PBEsol run on IrSi₂ [Fm3̄m] finished: density of states within about 0.2 eV of the Fermi level = 0.345 states/eV per atom, mean Fermi velocity = 8.187 10⁵ m/s
PBEsol run on YScFe4 [F-43m] finished: density of states within about 0.2 eV of the Fermi level = 0.812 states/eV per atom, spin polarisation near the Fermi level = 11.92 %, largest spin moment on one atom = 1.640 μB
RPBE run on As₂FeO₆Ru [R3m] finished: density of states within about 0.2 eV of the Fermi level = 0.654 states/eV per atom, spin polarisation near the Fermi level = 6.84 %, largest spin moment on one atom = 3.706 μB
WC run on NiAg3 [P4/mmm], -1.5% uniaxial strain along [110], other dimensions held (remark: doubtful) finished: density of states within about 0.2 eV of the Fermi level = 0.546 states/eV per atom
PBEsol run on ordered Ta₁.₅Nb₁.₅Sn [Pmm2] finished: density of states within about 0.2 eV of the Fermi level = 1.165 states/eV per atom
PBEsol run on CsCl-type nitinol finished: density of states within about 0.2 eV of the Fermi level = 1.367 states/eV per atom, mean Fermi velocity = 3.460 10⁵ m/s
PBE run on NbO₄Ru [Cmmm], uniaxial strain ε = -1.2% along [010] finished: density of states within about 0.2 eV of the Fermi level = 0.649 states/eV per atom
LDA+U run on In₂NiO₆Sn [P6̄m2], biaxial ε∥ = +3.6%, (0001) plane finished: density of states within about 0.2 eV of the Fermi level = 0.126 states/eV per atom